Task: estimate the DFT-PBEsol result for a (110) slab of Ru<sub>2</sub>CoCuAl<sub>4</sub> (about 8 Å thick, with Ir for the outermost Al).
Answer: WF 5.3 eV

Q: What does DFT-PBEsol give for Cr<sub>4</sub>InAlC<sub>2</sub> (11-20) [P-6m2] (7.2 Å film)?
A: The WF is 4.1 eV.

Q: What does DFT-HSE06 give for Ca<sub>7</sub>Pd<sub>2</sub>Au<sub>2</sub> (010) [Imm2] (22.9 Å film)?
A: The WF is 3.0 eV.

Q: What does DFT-HSE06 give for the (100) surface of YCoRuGe2 [I-4m2] (6.1 Å film)?
A: The WF is 4.3 eV.

Q: What does r2SCAN+D4 give for the (10-10) face of rhombohedral RbK4CuSb2 [R-3m, rhombohedral] (8.5 Å film)?
A: The WF is 2.4 eV.

Task: estimate the DFT (LDA) result for P incorporated on the Se sublattice (site 1 of 3) in a sheet of Hf<sub>2</sub>PtS<sub>3</sub>Se<sub>3</sub> (1 in 9) (remark: doubtful).
Answer: WF 6.0 eV

Task: estimate the DFT-HSE06 result for Zr<sub>4</sub>AsN<sub>2</sub>S (11-20) [P-6m2] (8.4 Å film).
Answer: WF 3.2 eV

Task: estimate the DFT-HSE06 result for NbCu<sub>2</sub> (100) [I4/mmm] (4.1 Å film).
Answer: WF 4.2 eV

Q: What does DFT (LDA) give for MgZr<sub>4</sub>Zn (110) [P4/mmm] (8.9 Å film)?
A: The WF is 3.3 eV.

Q: What does DFT-PBEsol give for ScNi<sub>2</sub>Al<sub>2</sub> (100) [P4/nmm] (5.7 Å film)?
A: The WF is 4.2 eV.

Q: What does BEEF-vdW give for Ca<sub>2</sub>GaAl<sub>2</sub> (010) [C2/m] (8.9 Å film)?
A: The WF is 3.7 eV.

Q: What does optB88-vdW give for Hf<sub>3</sub>ZrPd<sub>2</sub> (110) [P4mm] (6.9 Å film)?
A: The WF is 3.5 eV.